Computed values

Compound & Space group & Case & Functional & Remark & Result \\
\hline
AlN & - & H-for-N substitution (HN), zero net charge, vacancy-interstitial-type complex with hydrogen off-center, concentration 1x10^20 cm^-3 & r²SCAN + T-matrix and Boltzmann transport & this method missed its lab check & mean phonon-defect scattering rate (2 THz) 1.7 ns⁻¹; mean phonon-defect scattering rate (3 THz) 13 ns⁻¹; mean phonon-defect scattering rate (4 THz) 87 ns⁻¹; mean phonon-defect scattering rate (6 THz) 150 ns⁻¹; mean phonon-defect scattering rate (8 THz) 110 ns⁻¹; mean phonon-defect scattering rate (12 THz) 120 ns⁻¹ \\
3C-SiC & F-43m & P on C's site, charge +1, no free-carrier scattering, 1e20 defects/cm³ & PBEsol (partly with r²SCAN force constants) + T-matrix and Boltzmann transport & the same calculation in r2SCAN missed its lab check on dopants that give free carriers; the defect's scattering is probably a little low & mean phonon-defect scattering rate (2 THz) 0.074 ns⁻¹; mean phonon-defect scattering rate (3 THz) 0.47 ns⁻¹; mean phonon-defect scattering rate (4 THz) 2.1 ns⁻¹; mean phonon-defect scattering rate (6 THz) 45 ns⁻¹; mean phonon-defect scattering rate (8 THz) 130 ns⁻¹; mean phonon-defect scattering rate (12 THz) 52 ns⁻¹ \\
Ge & - & substitutional Se dopant (SeGe), neutral point defects, number density 1·10²⁰ cm⁻³ & PBEsol (partly with r²SCAN force constants) + T-matrix and Boltzmann transport & the same calculation in r2SCAN missed its lab check; rough, as its electronic state depends on the k-points; the host's gap nearly or wholly closes in this functional; the force constants are rough & mean phonon-defect scattering rate (0.5 THz) 0.10 ns⁻¹; mean phonon-defect scattering rate (1 THz) 2.2 ns⁻¹; mean phonon-defect scattering rate (1.5 THz) 27 ns⁻¹; mean phonon-defect scattering rate (2 THz) 49 ns⁻¹; mean phonon-defect scattering rate (3 THz) 35 ns⁻¹; mean phonon-defect scattering rate (4 THz) 32 ns⁻¹ \\
β-Ga$_2$O$_3$ & C2/m & Cl-for-O substitution (ClO), threefold-coordinated O site with two octahedral Ga neighbors, +1 charge state, free-carrier scattering neglected, defect concentration 1 × 10²⁰ cm⁻³ & HSE06 (partly with r²SCAN force constants) + T-matrix and Boltzmann transport & the same calculation in r2SCAN missed its lab check on dopants that give free carriers; the defect's scattering is probably a little low; the longest shear waves are probably too slow & mean phonon-defect scattering rate (1 THz) 0.17 ns⁻¹ \\
wurtzite GaN & P63mc & Fe on Ga's site, charge +1, 4 unpaired electrons, no free-carrier scattering, 1e20 defects/cm³ & HSE06 (partly with r²SCAN force constants) + T-matrix and Boltzmann transport & the same calculation in r2SCAN missed its lab check on dopants that give free carriers; the defect's scattering is probably a little low; leaves out scattering by the defect's spin or reorientation; from a small supercell, whose images affect the defect strongly & mean phonon-defect scattering rate (1 THz) 0.085 ns⁻¹; mean phonon-defect scattering rate (1.5 THz) 0.43 ns⁻¹; mean phonon-defect scattering rate (2 THz) 1.3 ns⁻¹; mean phonon-defect scattering rate (3 THz) 6.2 ns⁻¹; mean phonon-defect scattering rate (4 THz) 16 ns⁻¹; mean phonon-defect scattering rate (6 THz) 37 ns⁻¹ \\
Si & - & Zn in an interstitial position (Zn$_\text{i}$), q = +1, 1 unpaired spin, defect density 1e20 cm⁻³, without phonon-carrier scattering & r²SCAN + T-matrix and Boltzmann transport & this method missed its lab check on dopants that give free carriers; leaves out scattering by the defect's spin or reorientation & mean phonon-defect scattering rate (1 THz) 0.22 ns⁻¹; mean phonon-defect scattering rate (1.5 THz) 1.9 ns⁻¹; mean phonon-defect scattering rate (2 THz) 18 ns⁻¹; mean phonon-defect scattering rate (3 THz) 160 ns⁻¹; mean phonon-defect scattering rate (4 THz) 88 ns⁻¹; mean phonon-defect scattering rate (6 THz) 110 ns⁻¹ \\
zinc-blende GeSi & - & Sb-for-Si substitution (SbSi), ordered model, q = +1, n$_{def}$ = 1×10²⁰ cm⁻³, without phonon-carrier scattering & HSE06 (partly with r²SCAN force constants) + T-matrix and Boltzmann transport & the same calculation in r2SCAN missed its lab check on dopants that give free carriers; the real, disordered material conducts heat much less well & mean phonon-defect scattering rate (0.5 THz) 0.017 ns⁻¹; mean phonon-defect scattering rate (1 THz) 0.36 ns⁻¹; mean phonon-defect scattering rate (1.5 THz) 3.3 ns⁻¹; mean phonon-defect scattering rate (2 THz) 44 ns⁻¹; mean phonon-defect scattering rate (3 THz) 59 ns⁻¹; mean phonon-defect scattering rate (4 THz) 34 ns⁻¹ \\
alpha-Al$_2$O$_3$ & R$\bar{3}$c & Cr-for-Al substitution (CrAl), charge state 0, 3 unpaired spins, defect concentration 1e20 cm⁻³ & HSE06 (partly with r²SCAN force constants) + T-matrix and Boltzmann transport & the same calculation in r2SCAN missed its lab check; leaves out scattering by the defect's spin or reorientation & mean phonon-defect scattering rate (2 THz) 0.12 ns⁻¹; mean phonon-defect scattering rate (3 THz) 0.64 ns⁻¹; mean phonon-defect scattering rate (4 THz) 2.2 ns⁻¹; mean phonon-defect scattering rate (6 THz) 16 ns⁻¹; mean phonon-defect scattering rate (8 THz) 36 ns⁻¹; mean phonon-defect scattering rate (12 THz) 42 ns⁻¹ \\
InP & - & Al-for-In substitution (AlIn), neutral point defects, number density 1·10²⁰ cm⁻³ & r²SCAN + T-matrix and Boltzmann transport & this method missed its lab check & mean phonon-defect scattering rate (0.5 THz) 0.035 ns⁻¹; mean phonon-defect scattering rate (1 THz) 0.71 ns⁻¹; mean phonon-defect scattering rate (1.5 THz) 5.4 ns⁻¹; mean phonon-defect scattering rate (2 THz) 22 ns⁻¹; mean phonon-defect scattering rate (3 THz) 84 ns⁻¹ \\
wurtzite BeO & P6$_3$mc & F in an interstitial position (F$_\text{i}$), 1×10²⁰ cm⁻³ of defects in the -1 charge state, neglecting phonon-carrier scattering & PBEsol (partly with r²SCAN force constants) + T-matrix and Boltzmann transport & the same calculation in r2SCAN missed its lab check on dopants that give free carriers; the defect's scattering is probably a little low & mean phonon-defect scattering rate (3 THz) 2.4 ns⁻¹; mean phonon-defect scattering rate (4 THz) 9.1 ns⁻¹; mean phonon-defect scattering rate (6 THz) 110 ns⁻¹; mean phonon-defect scattering rate (8 THz) 220 ns⁻¹; mean phonon-defect scattering rate (12 THz) 180 ns⁻¹; mean phonon-defect scattering rate (16 THz) 190 ns⁻¹ \\
GaAs & - & Sn-for-Ga substitution (SnGa), 1×10²⁰ cm⁻³ of defects in the +1 charge state, neglecting phonon-carrier scattering & PBEsol (partly with r²SCAN force constants) + T-matrix and Boltzmann transport & the same calculation in r2SCAN missed its lab check on dopants that give free carriers; the defect's scattering is probably a little low & mean phonon-defect scattering rate (0.5 THz) 0.0089 ns⁻¹; mean phonon-defect scattering rate (1 THz) 0.22 ns⁻¹; mean phonon-defect scattering rate (1.5 THz) 3.5 ns⁻¹; mean phonon-defect scattering rate (2 THz) 26 ns⁻¹; mean phonon-defect scattering rate (3 THz) 12 ns⁻¹; mean phonon-defect scattering rate (4 THz) 4.3 ns⁻¹ \\
ZnInGaO$_4$ & R3m & Ca-for-Zn substitution (CaZn), ordered approximant, 1×10²⁶ neutral defects/m³ & HSE06 (partly with r²SCAN force constants) + T-matrix and Boltzmann transport & the same calculation in r2SCAN missed its lab check; the real, disordered material conducts heat much less well & mean phonon-defect scattering rate (0.5 THz) 0.021 ns⁻¹; mean phonon-defect scattering rate (1 THz) 0.27 ns⁻¹; mean phonon-defect scattering rate (1.5 THz) 1.7 ns⁻¹; mean phonon-defect scattering rate (2 THz) 3.8 ns⁻¹; mean phonon-defect scattering rate (3 THz) 28 ns⁻¹; mean phonon-defect scattering rate (4 THz) 13 ns⁻¹ \\